When ordered BeTe0.75Se0.25 (No. 215) is calculated with DFT-PBEsol, the harmonic mean of the directional hole effective masses is 0.287 m_0, the largest normal-mode wavenumber at the simulation cell's Brillouin-zone center is 561.8 cm^-1 and the excess enthalpy over a mechanical mixture of F-43m BeTe and F-43m BeSe is 26.03 meV atom⁻¹.